Task: estimate the r2SCAN+U result for Fe5Cr(PO4)6 (space group R3).
Answer: net moment 0.1 μB per atom

Task: estimate the the study of adsorption in HSE06+D4 (starting from r2SCAN's structures) result for ZrTi6Sn4(02-21) surface (space group R-3m).
Answer: adsorption energy of H by HSE06+D4 -1.42 eV

Q: What does DFT-r2SCAN give for Al2CS(112) surface (space group I-42d)?
A: The surface energy is 1.6 J/m².

Task: estimate the r2SCAN+rVV10 result for BaAl2O4 (space group P6322).
Answer: shear modulus 43 GPa and Young's modulus 113 GPa

Task: estimate the r2SCAN+rVV10 result for ZnGaSnBi3(001) surface (space group Imm2).
Answer: surface energy 0.4 J/m²

Q: What does DFT-r2SCAN give for calcite LuBO3 (space group R-3c)?
A: The electronic permittivity by r2SCAN is 3.25.

Task: estimate the DFT-r2SCAN result for RbGdMo2O8 (space group Pbcn).
Answer: calculated band gap 4.0 eV

Task: estimate the r2SCAN+U+rVV10 result for BaY2NiO5 (space group Immm).
Answer: density 6.17 g/cm³ and energy above competing phases 9 meV/atom

Q: What does DFT-r2SCAN give for Nb3Mo(211) surface (space group Fm-3m)?
A: The surface energy is 2.7 J/m².

Task: estimate the DFT-HSE06 result for Ba2(O2)F2 (space group C2/m).
Answer: calculated least direct gap 5.07 eV and calculated band gap with spin-orbit coupling 5.07 eV

Task: estimate the DFT-r2SCAN result for CsPt (space group P63/mmc).
Answer: net moment 0.1 μB per atom

Task: estimate the HSE06, as a correction to r2SCAN result for Ca2MoO4(001) surface (space group Pbca).
Answer: electron affinity by HSE06 1.08 eV and ionisation energy by HSE06 2.81 eV

Q: What does DFT-r2SCAN give for Hf2ZnN (space group P63/mmc)?
A: The density is 11.67 g/cm³, the energy above competing phases is 96 meV/atom, the cohesive energy is 5.79 eV/atom and the states at Fermi level is 0.37 per eV per atom.

Q: What does DFT-r2SCAN give for interstitial B in W11Mo5 (space group Pm)?
A: The binding energy of one added B atom is -1.96 eV, the volume that one added B atom takes up is 9.2 Å³ and the change of the cell's net moment with one B atom added is 0.00 μB.

Q: What does DFT-HSE06 give for TlPrTe2 (space group R-3m) (remark: 4f levels left out)?
A: The calculated least direct gap is 1.81 eV.

Q: What does r2SCAN+rVV10 give for Zr3Te2S4 (space group P3m1)?
A: The density is 4.76 g/cm³, the energy above competing phases is 14 meV/atom, the cohesive energy is 5.45 eV/atom and the states at Fermi level is 0.12 per eV per atom.